Calculated properties

According to HSE, an Os atom occupying an Al lattice site (Os_Al) in 2H-AlN (charge +3, spin 1, about C3v symmetry, nucleus: N with 1 Os at 1.90 Å and 3 Al at 2.01 Å, 1.9 Å from the atom with the most spin) has a principal ¹⁴N hyperfine value (smallest in size) of 3.51 MHz, a principal ¹⁴N hyperfine value (middle in size) of 3.51 MHz, a principal ¹⁴N hyperfine value (largest in size) of -4.93 MHz and a core-polarization part of the isotropic ¹⁴N hyperfine coupling of -4.34 MHz.
At the HSE level, a complex of a Be atom occupying a B lattice site and antisite B on the N sublattice (Be_B–B_N) in h-BN [P63/mmc, No. 194] (at the measured lattice, charge 0, spin 1/2, about Cs symmetry, nucleus: N with 3 B at 1.45 Å, 3.3 Å from the atom with the most spin) shows a principal ¹⁴N hyperfine value (smallest in size) of 1.59 MHz, a principal ¹⁴N hyperfine value (middle in size) of 1.63 MHz, a principal ¹⁴N hyperfine value (largest in size) of 3.65 MHz and a core-polarization part of the isotropic ¹⁴N hyperfine coupling of -0.55 MHz.